DFT results

product complex of the gas-phase reaction Ru(cyclo[CHCHCHCHN])(EtCp) + SiH(NH2)3 → RuH(EtCp) + Si(NH2)3(cyclo[NCHCHCHCH]), singlet; second reactant: a molecular model of a hydride on nitride; surface modeled: silicon nitride
functional: ωB97X-D3(BJ)
Ru–N distance (bond broken in the reaction): 3.05 Å
MBO of the Ru–N bond that breaks in the reaction: 0.02
Si–H distance (bond broken in the reaction): 3.14 Å
MBO of the Si–H bond that breaks in the reaction: 0.02
separation of the ruthenium and hydrogen atoms between which the reaction forms a bond: 1.62 Å
ruthenium-hydrogen bond order from Mayer analysis for the bond that the reaction forms: 0.83

gaseous Ru(NH2)2⁺, doublet, cation of: diamidoruthenium
functional: ωB97X-D3(BJ)
central atom–ligand distance d(Ru–N): 1.808 Å
θ(N–Ru–N): 114 °

reactant complex of the gas-phase reaction Ru(cyclo[CHCHCHCHN])(EtCp) + Si(OH)4 → Ru(OSi(OH)3)(EtCp) + cyclo[CHCHCHCHNH], singlet; second reactant: a molecular model of a silanol, in a model with no Si-H; surface modeled: silica
functional: ωB97X-D3(BJ)
Ru–N distance (bond broken in the reaction): 2.17 Å
MBO of the Ru–N bond that breaks in the reaction: 0.39
H–O distance (bond broken in the reaction): 0.99 Å
MBO of the H–O bond that breaks in the reaction: 0.91
separation of the ruthenium and oxygen atoms between which the reaction forms a bond: 4.05 Å
ruthenium-oxygen bond order from Mayer analysis for the bond that the reaction forms: 0.00